DFT results

La$_{2}$InGaO$_{6}$ (R$\bar{3}$); MACE-MPA-0 (machine-learned potential) (remark: doubtful: the cell and its end members may not have kept one structure); mixing energy relative to LaGaO$_{3}$ and LaInO$_{3}$ in the R$\bar{3}$c structure: 9.289 meV/atom